DFT results

LAK on r2SCAN geometries run on a-InGaZnO4 (low density, 4.75 g/cc), Zn atom (bonded to 4 O at 1.92 to 2.04 Å), pristine, quenched model 5 (remark: such values missed their lab check; a learned potential made the glass) finished: QCC C_Q for Zn-67 = 30.7 MHz